Calculated properties

[GGA-PBE] ordered AlAs0.25P0.5Sb0.25 in Amm2 (remark: doubtful): static permittivity = 11.7
[GGA-PBEsol] SrBaPbF6 in P3m1: static permittivity = 15.7
[PBEsol+D3(BJ)-ATM] ordered Al0.25Ga0.75N in P-43m: static permittivity = 9.7
[GGA-PBEsol] ordered Al0.5Sc0.25Ga0.25N in Cm: static permittivity = 32.3
[GGA-PBEsol] Na4SeSO8 in F222: static permittivity = 6.4
[GGA-PBE] ordered Sc0.5Al0.5N in R-3m: static permittivity = 33.7
[GGA-PBE] NaLiZrMoO6 in R3: static permittivity = 44.6
[GGA-PBE] rhombohedral LaAlO3: static permittivity = 29.4 [experimental value: static permittivity 24.1 (single crystal, K11 and K33 about equal, at 145 GHz)]
[GGA-PBE] Al5InP2As3Sb in P1 (remark: doubtful): static permittivity = 12.3
[r2SCAN+D3(BJ)-ATM] ordered Na0.25Li0.75H in Pm-3m: static permittivity = 19.9
[GGA-PBEsol] Cu3TaSe2S2 in Cmm2: static permittivity = 7.3
[GGA-PBE] Li2TaNbO6 in R3: static permittivity = 41.0